crystal & space group & case & method & remark & result \\
\hline
cubic GaP & - & V$_{\mathrm{P}}$-S$_{\mathrm{P}}$ associate & r²SCAN & the host may rearrange around S_P–v_P(0); S_P–v_P can rearrange into a lower defect; v_P can rearrange into a lower defect & E$_{bind}$ for S$_{\mathrm{P}}$[+] + V$_{\mathrm{P}}$[-] → (S$_{\mathrm{P}}$–V$_{\mathrm{P}}$)[0] (energy released on pairing) 0.60 eV \\
bixbyite In2O3 & Ia-3 & Si on In's site next to a vacancy of In & HSE & the host may rearrange around Si_In–v_In(+1) & E$_{bind}$ for Fermi energy at mid-gap (energy released on pairing) 1.25 eV \\
Zr6Co7Al16 & Fm-3m & (100) surface, ending in 4 Al over Zr and, on the other side, ending in 4 Al over Zr4Co3 & r²SCAN & - & average surface formation energy 2.13 J/m²; average isotropic surface stress (positive = tensile) 1.1 N/m \\
tetragonal PrOBr & P4/nmm, tetragonal & S$_{\mathrm{Br}}$ defect & r²SCAN+rVV10 with HSE06 band edges & 4f levels left out & acceptor ionization energy (0/-) 1.86 eV; trap depth E$_c$ − E$_t$ (0/-) 3.67 eV \\